Calculated properties

At the HSE06 hybrid DFT level, a Si vacancy with added 2 H near the interface of pseudomorphic Si0.75Ge0.25 on Si(001) (in the silicon, 3.4 Å away from interface 1) (remark: one site in one model; not checked against measurements) shows a binding energy (positive if bound) relative to 2 separate atoms of interstitial H 6.8 Å into the Si (Fermi level at the CBM of Si0.75Ge0.25) of 3.65 eV.